DFT results

Ti8N5 (space group No. 12); r²SCAN; calculated density 4.99 g/cm³; ΔE vs. competing phases 14 meV per atom; crystal binding energy relative to isolated atoms 6.34 eV/atom; total DOS at the Fermi energy 0.43 per eV per atom